Calculated properties

1. ordered KNaZn1.5Cd0.5BiSb (space group Cm, no. 8): PET-OMat-S (machine-learned potential) transverse speed of sound in a polycrystal 1.668 km/s, elastic Debye temperature 175.7 K